Simulation summary

Na2LaBiS4 in P2/m was studied in DFT (r2SCAN), where its volume equals 25 Å3/atom. tetragonal Hf3 Pt1 Ru2 in P4/mmm was studied in DFT-PBEsol, where its volume equals 17 Å3/atom.